Simulation summary

Formula, Symmetry, Theory, Result
tetragonal tritin tetroxide, "P42/mbc, no. 135", DFT (r2SCAN), rms vibrational amplitude of tin along a single axis at T = 0 K 0.037 Å; rms vibrational amplitude of oxygen along a single axis at T = 0 K 0.059 Å
tetragonal ZnAlBS4, "I-4, no. 82", DFT (r2SCAN), rms vibrational amplitude of zinc along a single axis at T = 0 K 0.046 Å; rms vibrational amplitude of aluminum along a single axis at T = 0 K 0.050 Å; rms vibrational amplitude of boron along a single axis at T = 0 K 0.058 Å; rms vibrational amplitude of sulfur along a single axis at T = 0 K 0.050 Å
monoclinic Cs6InAs3, "P21/m, no. 11", r2SCAN+rVV10, rms vibrational amplitude of cesium along a single axis at T = 0 K 0.052 Å; rms vibrational amplitude of indium along a single axis at T = 0 K 0.043 Å; rms vibrational amplitude of arsenic along a single axis at T = 0 K 0.054 Å
orthorhombic ScNiGa2, "Cmcm, no. 63", DFT (r2SCAN), rms vibrational amplitude of scandium along a single axis at T = 0 K 0.046 Å; rms vibrational amplitude of nickel along a single axis at T = 0 K 0.042 Å; rms vibrational amplitude of gallium along a single axis at T = 0 K 0.041 Å